DFT results

[GGA-PBEsol] Sn2Ge3 (space group R3m): density of electronic states g(E) within roughly 0.4 eV on either side of the Fermi level = 0.091 states/eV per atom, highest Γ-point phonon frequency of the simulation cell = 255.1 cm-1
[MS-PBEl] AuAg2In (space group F222): density of electronic states g(E) within roughly 0.4 eV on either side of the Fermi level = 0.287 states/eV per atom
[r²SCAN] NaCl-type YSb: density of electronic states g(E) within roughly 0.4 eV on either side of the Fermi level = 0.105 states/eV per atom, Hill shear modulus = 40.78 GPa, modulus of elasticity (Hill average) = 101.0 GPa, C11 = 152.9 GPa, C12 = 19.99 GPa, C44 = 29.09 GPa
[r²SCAN] Sc3HfZr2Ru6 (space group Immm): density of electronic states g(E) within roughly 0.4 eV on either side of the Fermi level = 0.475 states/eV per atom, highest Γ-point phonon frequency of the simulation cell = 288.9 cm-1, enthalpy of mixing ΔH_mix from the Fm3̄m end members ScZrRu₂ and ScHfRu₂ = -0.034 meV atom⁻¹